First-principles data

Ni₃PtSe₆ [#146] / TM / E_f: -0.25 eV per atom
Sr4SbTe2Cl [I4/mmm] / DFT (r2SCAN) / E_f: -1.94 eV per atom
CsCl-type calcia / RPA@r2SCAN / E_f: -2.73 eV per atom [observed: CaO (lime, Fm-3m): formation enthalpy -635.09 kJ/mol (298 K, calorimetry)]
MnAs4 [P-1] / DFT (r2SCAN) / E_f: -0.05 eV per atom
NaMgAsO4 [I-4] / DFT (PBEsol) / E_f: -1.90 eV per atom
Mo₃Ti₃Ge₂Si [#189] / DFT (PBEsol) / E_f: -0.57 eV per atom
Hf₃CaSrO₈ [#8] / r2SCAN+D3(BJ)-ATM (remark: doubtful: it includes the strain energy of another functional's geometry) / E_f: -3.65 eV per atom
Sn₃SSe₅ [#156] / DFT-LDA (remark: doubtful: it includes the strain energy of another functional's geometry) / E_f: -0.35 eV per atom
InTl₂Co₄Mn [#47] / AM05 (remark: doubtful: it includes the strain energy of another functional's geometry) / E_f: 0.36 eV per atom
CdBa₂As₂ [#36] / DFT (PBEsol) / E_f: -0.97 eV per atom
Al₃Cu₂PdZr₂Sc [#38] / WC / E_f: -0.59 eV per atom
L12 Rh₃Ta / DFT (r2SCAN) / E_f: -0.65 eV per atom
LaRh2B2P [I4/mmm] / DFT (PBEsol) / E_f: -0.66 eV per atom
ZnInY₄ [#123] / DFT (PBEsol) / E_f: -0.29 eV per atom
TiZrCSe [#160] / RPA@r2SCAN (remark: doubtful: it includes the strain energy of another functional's geometry) / E_f: -1.24 eV per atom
Nb₂ZrN₃ [#187] / GAM / E_f: -0.65 eV per atom